Computed values

Neutral N_i in LuRh2 Laves phase (24-atom host supercell) was studied in r2SCAN+SOC, where its density of states within about 0.4 eV of the Fermi energy equals 0.688 states/eV per atom.